First-principles data

## F at the (11-21)[1-100] symmetric tilt grain boundary in hcp Ru, substituting for Ru, 1.19 solute atoms per nm²
r²SCAN results
shortest F-Ru distance: 2.19 Å
Bader charge of the F solute: -0.70 e
expansion normal to the boundary, relative to the clean one: -0.01 Å